DFT results

amorphous InGaO_x (In/Ga = 3/1), In atom (bonded to 6 O at 2.09 to 2.36 Å), defect-free, quenched sample 8
functional: LAK on r2SCAN geometries
remark: such values missed their lab check, which had only other elements; a learned potential made the glass
quadrupole coupling C_Q of ¹¹⁵In: -210 MHz

amorphous InZnO_x (In/Zn = 1/2), In atom (bonded to 7 O; to 6 O without the defect; 3.10 Å from the defect) at an O vacancy holding two H (charge +2; as one H on metal and a hydroxyl; the missing O was bonded to 1 In and 3 Zn; nearest metals Zn at 1.9 Å, Zn at 2.0 Å, In at 2.2 Å, Zn at 2.2 Å and Zn at 2.8 Å)
functional: HSE06 on r2SCAN geometries
remark: such values missed their lab check, which had only other elements; a learned potential made the glass
quadrupole coupling C_Q of ¹¹⁵In: -189 MHz

amorphous InZnO_x (In/Zn = 2/1), In atom (bonded to 5 O at 2.09 to 2.31 Å), defect-free, quenched sample 8
functional: LAK on r2SCAN geometries
remark: such values missed their lab check, which had only other elements; a learned potential made the glass
quadrupole coupling C_Q of ¹¹⁵In: 209 MHz

amorphous InZnO_x (In/Zn = 5/1), In atom (neighbours O at 2.09, 2.10, 2.14, 2.18 and 2.24 Å; nearest metal In at 3.17 Å; 2.1 Å from the defect) at an O vacancy (charge +2; the missing O was bonded to 4 In; nearest metals In at 2.1 Å, In at 2.4 Å, In at 2.6 Å, In at 3.1 Å and In at 3.1 Å)
functional: LAK on r2SCAN geometries
remark: such values missed their lab check, which had only other elements; a learned potential made the glass
quadrupole coupling C_Q of ¹¹⁵In: 161 MHz
field-gradient asymmetry η: 0.51

amorphous In-Ga-Zn oxide (In:Ga:Zn = 3:2:1), In atom (bonded to 5 O; to 6 O without the defect; 3.60 Å from the defect) at interstitial H (charge -1; as a hydroxyl; nearest metals Ga at 2.4 Å, Ga at 2.5 Å, In at 2.6 Å, In at 2.9 Å and Ga at 3.3 Å)
functional: r2SCAN meta-GGA
remark: such values missed their lab check, which had only other elements; a learned potential made the glass; metals trap two of the electrons, and in HSE06 such forms are almost never as stable as charge +1
quadrupole coupling C_Q of ¹¹⁵In: -164 MHz
field-gradient asymmetry η: 0.83

amorphous InGaZnO_x (In/Ga/Zn molar ratio 4/1/1), In atom (bonded to 6 O; to 7 O without the defect; 2.58 Å from the defect) at an O vacancy holding one H (charge +1; as H on metal; the missing O was bonded to 3 In and 1 Zn; nearest metals In at 2.2 Å, In at 2.3 Å, Zn at 2.5 Å, In at 2.6 Å and Ga at 3.3 Å)
functional: r2SCAN meta-GGA
remark: such values missed their lab check, which had only other elements; a learned potential made the glass; the sign means little, as η is near 1
quadrupole coupling C_Q of ¹¹⁵In: -211 MHz
field-gradient asymmetry η: 0.93

amorphous InGaZnO_x (In/Ga/Zn molar ratio 10/1/1), In atom (bonded to 5 O; to 6 O without the defect; 2.12 Å from the defect) at an O vacancy (charge 0; the missing O was bonded to 4 In; nearest metals In at 1.4 Å, In at 2.1 Å, In at 2.2 Å, In at 2.5 Å and In at 3.8 Å)
functional: LAK on r2SCAN geometries
remark: such values missed their lab check, which had only other elements; a learned potential made the glass; it may ionize in a larger cell; the sign means little, as η is near 1
quadrupole coupling C_Q of ¹¹⁵In: -143 MHz

amorphous In-Ga oxide (In:Ga = 2:1), In atom (bonded to 5 O; 3.82 Å from the defect) at interstitial H (charge -1; as H on metal; nearest metals In at 2.0 Å, In at 2.0 Å, Ga at 3.0 Å, Ga at 3.2 Å and In at 3.5 Å)
functional: r2SCAN meta-GGA
remark: such values missed their lab check, which had only other elements; a learned potential made the glass; usually not the lowest form at this charge; includes a lasting rearrangement of the glass
quadrupole coupling C_Q of ¹¹⁵In: -132 MHz
field-gradient asymmetry η: 0.45

amorphous InZnO_x (In/Zn = 1/1), In atom (with a share of the trapped electrons; neighbours O at 2.12, 2.19 and 2.29 Å; nearest metal Zn at 2.90 Å; 3.8 Å from the defect) at interstitial H (charge -1; as a hydroxyl; nearest metals Zn at 2.3 Å, Zn at 2.5 Å, In at 2.8 Å, Zn at 3.3 Å and In at 3.3 Å)
functional: LAK on r2SCAN geometries
remark: such values missed their lab check, which had only other elements; a learned potential made the glass; it may ionize in a larger cell; metals trap two of the electrons, and in HSE06 such forms are almost never as stable as charge +1
quadrupole coupling C_Q of ¹¹⁵In: 240 MHz
field-gradient asymmetry η: 0.77

amorphous InGaZnO_x (In/Ga/Zn molar ratio 5/1/3), In atom (bonded to 5 O; 2.56 Å from the defect) at interstitial H (charge +1; as a hydroxyl; nearest metals In at 2.5 Å, In at 2.6 Å, Zn at 2.6 Å, In at 2.7 Å and Zn at 2.7 Å)
functional: LAK on r2SCAN geometries
remark: such values missed their lab check, which had only other elements; a learned potential made the glass
quadrupole coupling C_Q of ¹¹⁵In: 239 MHz

amorphous InGaZnO_x (In/Ga/Zn molar ratio 3/1/1), In atom (bonded to 7 O; 3.98 Å from the defect) at an O vacancy holding one H (charge -1; as H on metal; the missing O was bonded to 2 In and 2 Zn; nearest metals Zn at 1.9 Å, In at 2.2 Å, In at 2.3 Å, Zn at 2.3 Å and Zn at 3.0 Å)
functional: r2SCAN meta-GGA
remark: such values missed their lab check, which had only other elements; a learned potential made the glass; it may ionize in a larger cell; metals trap two of the electrons, and in HSE06 such forms are almost never as stable as charge +1; the sign means little, as η is near 1
quadrupole coupling C_Q of ¹¹⁵In: -144 MHz
field-gradient asymmetry η: 0.98

amorphous InGaO_x (In/Ga = 1/2), In atom (bonded to 6 O at 2.00 to 2.61 Å), defect-free, quenched sample 7
functional: LAK on r2SCAN geometries
remark: such values missed their lab check, which had only other elements; a learned potential made the glass
quadrupole coupling C_Q of ¹¹⁵In: -351 MHz

amorphous InGaO_x (In/Ga = 1/1), In atom (bonded to 5 O at 2.05 to 2.21 Å), defect-free, quenched sample 5
functional: LAK on r2SCAN geometries
remark: such values missed their lab check, which had only other elements; a learned potential made the glass
quadrupole coupling C_Q of ¹¹⁵In: 277 MHz

amorphous In2O3, In atom (bonded to 6 O at 2.09 to 2.54 Å) (the lower in coupling of 2 such), defect-free, quenched sample 5
functional: r2SCAN with semicore states
remark: such values missed their lab check, which had only other elements; a learned potential made the glass
quadrupole coupling C_Q of ¹¹⁵In: 190 MHz

amorphous InZnO_x (In/Zn = 1/3), In atom (bonded to 4 O; 3.66 Å from the defect) at an O vacancy with one H 2.5 Å away (charge -1; as H on metal; the missing O was bonded to 1 In and 3 Zn; the metals nearest to the vacant site are Zn at 1.5 Å, Zn at 1.7 Å, In at 2.1 Å, Zn at 2.1 Å and Zn at 3.1 Å)
functional: r2SCAN meta-GGA
remark: such values missed their lab check, which had only other elements; a learned potential made the glass; it may ionize in a larger cell; metals trap two of the electrons, and in HSE06 such forms are almost never as stable as charge +1; the sign means little, as η is near 1
quadrupole coupling C_Q of ¹¹⁵In: -158 MHz
field-gradient asymmetry η: 0.92

amorphous InGaO_x (In/Ga = 1/5), In atom (bonded to 6 O at 2.11 to 2.35 Å), defect-free, quenched sample 4
functional: r2SCAN with semicore states
remark: such values missed their lab check, which had only other elements; a learned potential made the glass
quadrupole coupling C_Q of ¹¹⁵In: 200 MHz

amorphous InGaZnO_x (In/Ga/Zn molar ratio 2/1/2), In atom (bonded to 6 O; 2.65 Å from the defect) at interstitial H (charge -1; as a hydroxyl; nearest metals In at 2.6 Å, Zn at 2.6 Å, Zn at 2.6 Å, In at 2.7 Å and In at 2.8 Å)
functional: LAK on r2SCAN geometries
remark: such values missed their lab check, which had only other elements; a learned potential made the glass; it may ionize in a larger cell; metals trap two of the electrons, and in HSE06 such forms are almost never as stable as charge +1
quadrupole coupling C_Q of ¹¹⁵In: 230 MHz

amorphous InGaZnO_x (In/Ga/Zn molar ratio 5/1/6), In atom (with a share of the trapped electrons; neighbours O at 2.10, 2.32, 2.35, 2.39 and 2.47 Å; nearest metal Zn at 2.72 Å; 2.86 Å from the defect) at interstitial H (charge -1; as a hydroxyl; nearest metals Zn at 2.6 Å, In at 2.7 Å, Ga at 2.8 Å, In at 2.9 Å and In at 2.9 Å)
functional: LAK on r2SCAN geometries
remark: such values missed their lab check, which had only other elements; a learned potential made the glass; it may ionize in a larger cell; metals trap two of the electrons, and in HSE06 such forms are almost never as stable as charge +1
quadrupole coupling C_Q of ¹¹⁵In: -400 MHz
field-gradient asymmetry η: 0.07

amorphous In-Ga-Zn oxide (In:Ga:Zn = 2:1:3), In atom (bonded to 6 O; 3.51 Å from the defect) at an O vacancy (charge 0; the missing O was bonded to 2 In and 2 Zn; nearest metals Zn at 1.4 Å, In at 1.8 Å, Zn at 1.9 Å, In at 2.5 Å and In at 3.5 Å)
functional: LAK on r2SCAN geometries
remark: such values missed their lab check, which had only other elements; a learned potential made the glass; the sign means little, as η is near 1
quadrupole coupling C_Q of ¹¹⁵In: -79 MHz

amorphous InGaZnO_x (In/Ga/Zn molar ratio 2/1/1), In atom (bonded to 5 O and 1 H; to 6 O without the defect; 1.93 Å from the defect) at an O vacancy holding two H (charge 0; as two H on metals; the missing O was bonded to 3 In; nearest metals In at 1.9 Å, In at 2.1 Å, In at 2.3 Å, In at 3.1 Å and Ga at 3.4 Å)
functional: HSE06 on r2SCAN geometries
remark: such values missed their lab check, which had only other elements; a learned potential made the glass
quadrupole coupling C_Q of ¹¹⁵In: -103 MHz

amorphous In-Ga-Zn oxide (In:Ga:Zn = 2:3:1), In atom (bonded to 5 O and 1 H; to 6 O without the defect; 2.08 Å from the defect) at an O vacancy with one H 3.4 Å away (charge -1; as H on metal; the missing O was bonded to 2 In, 1 Ga and 1 Zn; the metals nearest to the vacant site are In at 1.5 Å, In at 1.8 Å, In at 2.6 Å, In at 2.8 Å and Ga at 3.4 Å)
functional: LAK on r2SCAN geometries
remark: such values missed their lab check, which had only other elements; a learned potential made the glass; metals trap two of the electrons, and in HSE06 such forms are almost never as stable as charge +1
quadrupole coupling C_Q of ¹¹⁵In: 210 MHz

amorphous InGaZnO4 of low density (4.75 g/cm³), In atom (bonded to 6 O; to 5 O without the defect; 2.99 Å from the defect) at interstitial H (charge -1; as a hydroxyl; nearest metals Zn at 2.6 Å, Zn at 2.7 Å, In at 3.0 Å, Ga at 3.5 Å and In at 3.8 Å)
functional: HSE06 on r2SCAN geometries
remark: such values missed their lab check, which had only other elements; a learned potential made the glass; the structure isn't a minimum in HSE06; metals trap two of the electrons, and in HSE06 such forms are almost never as stable as charge +1; includes a lasting rearrangement of the glass
quadrupole coupling C_Q of ¹¹⁵In: -304 MHz

amorphous In-Ga-Zn oxide (In:Ga:Zn = 1:4:1), In atom (bonded to 5 O; 2.44 Å from the defect) at an O vacancy holding one H (charge +1; as H on metal; the missing O was bonded to 1 In and 2 Ga; nearest metals Ga at 1.8 Å, Ga at 1.9 Å, In at 2.4 Å, Ga at 3.2 Å and Ga at 3.5 Å)
functional: HSE06 on r2SCAN geometries
remark: such values missed their lab check, which had only other elements; a learned potential made the glass
quadrupole coupling C_Q of ¹¹⁵In: 293 MHz